Simulation summary

CaVO3 (C2/c); r²SCAN+U; net magnetic moment 0.0 μB/atom
TiFeBe2Ge (I4/mmm); r²SCAN; net magnetic moment 0.5 μB/atom
LiPdRhF6 (R3); GGA-PBE; net magnetic moment 0.2 μB/atom
rock-salt vanadium carbide; r²SCAN+rVV10; net magnetic moment 0.0 μB/atom
HfTeSe (C2/m); r²SCAN+rVV10; net magnetic moment 0.0 μB/atom
LiPdHg2Bi2 (F222); GGA-PBE; net magnetic moment 0.0 μB/atom
SrEuBe2Si2 (P-3m1); r²SCAN; net magnetic moment 1.2 μB/atom
Rb3VF5 (P4/mmm); r²SCAN+U; net magnetic moment 0.0 μB/atom